According to GGA-PBEsol, a sheet of PbTiBr6 (+3.2% uniaxial strain along a shortest lattice vector) has a calculated band gap of 1.43 eV.

According to GGA-PBE, zirconium titanium oxide (ZrTiO4) (I-4m2) has a one-third of the trace of the high-frequency dielectric tensor of 5.591, a long-wavelength index of refraction (isotropic average) of 2.365 and a double refraction (ne − no) of -0.154. Experiment gives ZrTiO4 (Pbcn) a refractive index of 2.2 (film, at 500 nm).

According to PBE+U, FeCo3Cu3O8 (R-3m) has an E_form of -1.10 eV per atom.

At the GGA-PBEsol level, TaRu2Al (P4/mmm) (+1.5% shear strain between [100] and [001]) shows an electronic density of states near the Fermi level (within about 0.2 eV) of 0.228 states/eV per atom, an average Fermi velocity of 4.902 10⁵ m/s, a strain energy Es of 1.201 meV/atom and a σ_shear of 1.769 GPa.